compound	case	functional	remark	result
InGaZnO4 with an amorphous structure	O atom (bonded to 2 In and 2 Zn at 1.97 to 2.19 Å), undefected host, quenched structure no. 1	HSE06 on r²SCAN geometries	such values missed their lab check; a learned potential made the glass	¹⁷O NMR quadrupolar coupling parameter C_Q -3.06 MHz
amorphous indium-gallium oxide (1:1 In:Ga)	O atom (bonded to 3 In and 1 Ga at 1.84 to 2.41 Å), undefected host, quenched structure no. 4	r²SCAN with semicore states	such values missed their lab check; a learned potential made the glass	¹⁷O NMR quadrupolar coupling parameter C_Q -2.24 MHz
amorphous In-Ga-Zn oxide (In:Ga:Zn = 2:1:1)	O atom (bonded to 2 In and 1 Zn; to 3 In without the defect; 2.83 Å from the defect) at an O vacancy holding two H (charge 0; as two H on metals; the missing O was bonded to 4 In; nearest metals In at 1.9 Å, In at 2.4 Å, In at 2.6 Å, In at 3.5 Å and In at 3.6 Å)	LAK on r²SCAN geometries	such values missed their lab check; a learned potential made the glass; includes a lasting rearrangement of the glass	¹⁷O NMR quadrupolar coupling parameter C_Q 3.81 MHz
a-InGaZnO (In:Ga:Zn = 1:1:4)	O atom (bonded to 1 Ga and 3 Zn; 2.71 Å from the defect) at interstitial H (charge -1; as a hydroxyl; nearest metals Zn at 2.5 Å, In at 2.5 Å, Zn at 2.6 Å, Zn at 2.6 Å and In at 2.7 Å)	r2SCAN meta-GGA	such values missed their lab check; a learned potential made the glass; it may ionize in a larger cell; metals trap two of the electrons, and in HSE06 such forms are almost never as stable as charge +1; includes a lasting rearrangement of the glass	¹⁷O NMR quadrupolar coupling parameter C_Q 2.14 MHz; electric field gradient asymmetry parameter 0.89
amorphous In-Ga-Zn oxide (In:Ga:Zn = 3:2:1)	O atom (bonded to 1 In and 2 Ga; 3.11 Å from the defect) at interstitial H (charge -1; as a hydroxyl; nearest metals Ga at 2.4 Å, Zn at 2.6 Å, In at 2.7 Å, Ga at 2.8 Å and In at 2.9 Å)	LAK on r²SCAN geometries	such values missed their lab check; a learned potential made the glass; it may ionize in a larger cell; metals trap two of the electrons, and in HSE06 such forms are almost never as stable as charge +1	¹⁷O NMR quadrupolar coupling parameter C_Q 3.47 MHz
amorphous In2O3	O atom (bonded to 4 In at 2.11 to 2.19 Å), defect-free, quenched sample 4	HSE06 on r²SCAN geometries	such values missed their lab check; a learned potential made the glass	¹⁷O NMR quadrupolar coupling parameter C_Q -1.22 MHz
Ga2O3 with an amorphous structure	O atom (bonded to 3 Ga at 1.88 to 1.96 Å), undefected host, quenched structure no. 2	LAK on r²SCAN geometries	such values missed their lab check; a learned potential made the glass	¹⁷O NMR quadrupolar coupling parameter C_Q 5.31 MHz
a-InGaZnO (In:Ga:Zn = 1:1:2)	O atom (bonded to 1 In and 2 Zn at 1.88 to 2.08 Å), undefected host, quenched structure no. 3	r²SCAN with semicore states	such values missed their lab check; a learned potential made the glass	¹⁷O NMR quadrupolar coupling parameter C_Q 4.40 MHz
a-InGaZnO (In:Ga:Zn = 4:2:3)	O atom (bonded to 2 In, 1 Ga and 1 Zn at 1.86 to 2.27 Å), undefected host, quenched structure no. 1	LAK on r²SCAN geometries	such values missed their lab check; a learned potential made the glass	¹⁷O NMR quadrupolar coupling parameter C_Q 2.97 MHz
a-InGaZnO (In:Ga:Zn = 3:1:2)	O atom (bonded to 2 In and 2 Zn at 1.94 to 2.16 Å), undefected host, quenched structure no. 5	LAK on r²SCAN geometries	such values missed their lab check; a learned potential made the glass	¹⁷O NMR quadrupolar coupling parameter C_Q -1.68 MHz
a-InGaZnO (In:Ga:Zn = 3:1:1)	O atom (bonded to 2 In, 1 Ga and 1 Zn; 3.42 Å from the defect) at an O vacancy holding one H (charge +1; as H on metal; the missing O was bonded to 2 In and 2 Zn; nearest metals Zn at 1.8 Å, In at 2.2 Å, Zn at 2.6 Å, In at 3.1 Å and Ga at 3.1 Å)	HSE06 on r²SCAN geometries	such values missed their lab check; a learned potential made the glass	¹⁷O NMR quadrupolar coupling parameter C_Q -2.55 MHz
amorphous indium-gallium oxide (1:5 In:Ga)	O atom (bonded to 3 Ga at 1.86 to 1.90 Å), undefected host, quenched structure no. 2	r²SCAN with semicore states	such values missed their lab check; a learned potential made the glass	¹⁷O NMR quadrupolar coupling parameter C_Q 4.76 MHz
amorphous In-Ga-Zn oxide (In:Ga:Zn = 10:1:1)	O atom (bonded to 2 In and 2 Ga at 1.97 to 2.27 Å), defect-free, quenched sample 3	r2SCAN meta-GGA	such values missed their lab check; a learned potential made the glass	¹⁷O NMR quadrupolar coupling parameter C_Q 1.77 MHz; electric field gradient asymmetry parameter 0.41
a-InGaZnO (In:Ga:Zn = 1:3:6)	O atom (bonded to 1 In, 1 Ga and 2 Zn at 1.87 to 2.24 Å) (the higher in coupling of 2 such), undefected host, quenched structure no. 3	HSE06 on r²SCAN geometries	such values missed their lab check; a learned potential made the glass	¹⁷O NMR quadrupolar coupling parameter C_Q 2.88 MHz
a-InGaZnO (In:Ga:Zn = 5:1:6)	O atom (bonded to 4 In; 3.90 Å from the defect) at interstitial H (charge -1; as a hydroxyl; nearest metals In at 2.6 Å, In at 2.7 Å, In at 2.7 Å, Zn at 2.8 Å and Ga at 2.9 Å)	LAK on r²SCAN geometries	such values missed their lab check; a learned potential made the glass; metals trap two of the electrons, and in HSE06 such forms are almost never as stable as charge +1; includes a lasting rearrangement of the glass	¹⁷O NMR quadrupolar coupling parameter C_Q -1.65 MHz
a-InGaZnO (In:Ga:Zn = 2:2:1)	O atom (bonded to 3 In; 3.70 Å from the defect) at interstitial H (charge +1; as a hydroxyl; nearest metals In at 2.3 Å, In at 2.6 Å, In at 2.7 Å, In at 2.7 Å and Ga at 3.0 Å)	LAK on r²SCAN geometries	such values missed their lab check; a learned potential made the glass; includes a lasting rearrangement of the glass	¹⁷O NMR quadrupolar coupling parameter C_Q 4.35 MHz
a-InGaZnO (In:Ga:Zn = 1:3:2)	O atom (bonded to 2 Ga and 1 Zn at 1.83 to 1.98 Å), undefected host, quenched structure no. 2	r²SCAN with semicore states	such values missed their lab check; a learned potential made the glass	¹⁷O NMR quadrupolar coupling parameter C_Q 3.92 MHz
a-InGaZnO (In:Ga:Zn = 2:3:1)	O atom (bonded to 2 In and 2 Ga; to 1 In, 1 Ga and 1 Zn without the defect; 2.94 Å from the defect) at an O vacancy holding one H (charge -1; as H on metal; the missing O was bonded to 2 In, 1 Ga and 1 Zn; nearest metals In at 1.5 Å, In at 1.8 Å, In at 2.6 Å, In at 2.8 Å and Ga at 3.4 Å)	HSE06 on r²SCAN geometries	such values missed their lab check; a learned potential made the glass; metals trap two of the electrons, and in HSE06 such forms are almost never as stable as charge +1	¹⁷O NMR quadrupolar coupling parameter C_Q 3.85 MHz
amorphous indium-gallium oxide (1:2 In:Ga)	O atom (bonded to 1 In and 3 Ga; to 1 In and 2 Ga without the defect; 2.92 Å from the defect) at an O vacancy holding one H (charge +1; as H on metal; the missing O was bonded to 2 In and 2 Ga; nearest metals Ga at 1.8 Å, Ga at 2.2 Å, In at 2.3 Å, In at 2.7 Å and Ga at 3.5 Å)	LAK on r²SCAN geometries	such values missed their lab check; a learned potential made the glass; includes a lasting rearrangement of the glass; the sign means little, as η is near 1	¹⁷O NMR quadrupolar coupling parameter C_Q -3.07 MHz
amorphous indium-zinc oxide (1:3 In:Zn)	O atom (bonded to 2 In and 2 Zn; 2.89 Å from the defect) at an O vacancy (charge 0; the missing O was bonded to 2 In and 2 Zn; nearest metals Zn at 1.6 Å, Zn at 1.8 Å, In at 1.9 Å, In at 2.8 Å and Zn at 2.9 Å)	r2SCAN meta-GGA	such values missed their lab check; a learned potential made the glass	¹⁷O NMR quadrupolar coupling parameter C_Q -2.98 MHz; electric field gradient asymmetry parameter 0.82
amorphous In-Zn oxide (In:Zn = 5:1)	O atom (bonded to 3 In; 2.45 Å from the defect) at an O vacancy (charge 0; the missing O was bonded to 4 In; nearest metals In at 1.8 Å, In at 2.0 Å, In at 2.8 Å, In at 2.8 Å and In at 3.7 Å)	r2SCAN meta-GGA	such values missed their lab check; a learned potential made the glass; the structure isn't a minimum in HSE06; it may ionize in a larger cell; includes a lasting rearrangement of the glass	¹⁷O NMR quadrupolar coupling parameter C_Q 4.09 MHz; electric field gradient asymmetry parameter 0.28
amorphous gallium-zinc oxide (1:2 Ga:Zn)	O atom (bonded to 1 Ga and 3 Zn; 3.55 Å from the defect) at interstitial H (charge -1; as a hydroxyl; nearest metals Ga at 2.3 Å, Ga at 2.5 Å, Ga at 2.6 Å, Zn at 3.1 Å and Zn at 3.1 Å)	LAK on r²SCAN geometries	such values missed their lab check; a learned potential made the glass; metals trap two of the electrons, and in HSE06 such forms are almost never as stable as charge +1	¹⁷O NMR quadrupolar coupling parameter C_Q -2.86 MHz
amorphous Ga-Zn oxide (Ga:Zn = 1:1)	O atom (bonded to 3 Ga and 1 Zn; to 2 Ga and 1 Zn without the defect; 3.66 Å from the defect) at an O vacancy holding two H (charge +2; as one H on metal and a hydroxyl; the missing O was bonded to 2 Ga and 2 Zn; nearest metals Ga at 1.8 Å, Zn at 2.6 Å, Zn at 2.9 Å, Ga at 3.0 Å and Zn at 3.1 Å)	r2SCAN meta-GGA	such values missed their lab check; a learned potential made the glass	¹⁷O NMR quadrupolar coupling parameter C_Q -4.18 MHz; electric field gradient asymmetry parameter 0.24
amorphous indium-zinc oxide (1:2 In:Zn)	O atom (bonded to 3 In and 1 Zn; 2.65 Å from the defect) at an O vacancy holding one H (charge +1; as H on metal; the missing O was bonded to 1 In and 2 Zn; nearest metals Zn at 1.9 Å, In at 2.0 Å, Zn at 2.0 Å, In at 3.2 Å and Zn at 3.3 Å)	HSE06 on r²SCAN geometries	such values missed their lab check; a learned potential made the glass	¹⁷O NMR quadrupolar coupling parameter C_Q 2.89 MHz
amorphous indium-zinc oxide (1:1 In:Zn)	O atom (bonded to 2 In and 2 Zn at 1.99 to 2.24 Å), undefected host, quenched structure no. 2	LAK on r²SCAN geometries	such values missed their lab check; a learned potential made the glass	¹⁷O NMR quadrupolar coupling parameter C_Q -1.39 MHz
a-InGaZnO (In:Ga:Zn = 5:1:3)	O atom (bonded to 1 In and 3 Zn; 3.79 Å from the defect) at interstitial H (charge -1; as a hydroxyl; nearest metals Zn at 2.4 Å, In at 2.6 Å, Zn at 2.6 Å, In at 2.7 Å and Zn at 2.9 Å)	HSE06 on r²SCAN geometries	such values missed their lab check; a learned potential made the glass; it may ionize in a larger cell; metals trap two of the electrons, and in HSE06 such forms are almost never as stable as charge +1; includes a lasting rearrangement of the glass	¹⁷O NMR quadrupolar coupling parameter C_Q 3.01 MHz
amorphous In-Ga-Zn oxide (In:Ga:Zn = 4:1:1)	O atom (bonded to 2 In and 2 Ga; 3.96 Å from the defect) at an O vacancy holding one H (charge +1; as H on metal; the missing O was bonded to 3 In and 1 Ga; nearest metals In at 2.1 Å, Ga at 2.2 Å, In at 2.3 Å, In at 2.7 Å and Zn at 3.0 Å)	r2SCAN meta-GGA	such values missed their lab check; a learned potential made the glass	¹⁷O NMR quadrupolar coupling parameter C_Q 4.02 MHz; electric field gradient asymmetry parameter 0.44
amorphous gallium-zinc oxide (5:1 Ga:Zn)	O atom (bonded to 3 Ga; 2.64 Å from the defect) at interstitial H (charge +1; as a hydroxyl; nearest metals Ga at 2.4 Å, Ga at 2.6 Å, Ga at 2.6 Å, Ga at 2.8 Å and Ga at 3.4 Å)	LAK on r²SCAN geometries	such values missed their lab check; a learned potential made the glass; includes a lasting rearrangement of the glass	¹⁷O NMR quadrupolar coupling parameter C_Q 4.78 MHz